| Formula | Space group | Case | Theory | Density of states within about 0.2 eV of the Fermi level [states/eV per atom] |
|---|---|---|---|---|
| Sc₂VZn | P4/mmm, #123 | using the Sc₂NbZn cell parameters | MS1 | 0.972 |